Simulation summary

1. amorphous SiO2 with 4.1 OH per nm², HfCl4 adsorbed on a full inhibitor layer of bis(dimethylamino)dimethylsilane (bound by SiMe2(NMe2)2 + H* → SiC4H12N* + C2H7N; 2.1 per nm²), 1.45 nm² cell: HSE06-D3(BJ)//r2SCAN+rVV10 (remark: not checked against measurements; one patch of a glass that a learned potential made; the slab has a lower form) molecular adsorption energy (negative if bound) -1.06 eV
2. bare W(110), HfCl4 adsorbed on a full inhibitor layer of trimethylamine (bound by NMe3 → C3H8N* + ½ H2; 3.4 per nm²), 1.48 nm² cell: rev-vdW-DF2//r2SCAN+rVV10 (remark: not checked against measurements; it binds more strongly between the inhibitors) molecular adsorption energy (negative if bound) -0.41 eV
3. amorphous Si₃N₄, surface groups: 4.3 NH₂/nm² + 4.3 NH/nm², WCl5 adsorbed, 1.16 nm² cell: optB88-vdW//r2SCAN+rVV10 (remark: not checked against measurements; includes a surface proton's move; one patch of a glass that a learned potential made; the slab has a lower form) molecular adsorption energy (negative if bound) -2.27 eV
4. clean ruthenium (0001) surface, butyl(dimethylamino)dimethylsilane adsorbed, 1.01 nm² cell: rev-vdW-DF2//r2SCAN+rVV10 (remark: this method missed its lab check on desorption; crowded by its periodic images) molecular adsorption energy (negative if bound) -1.41 eV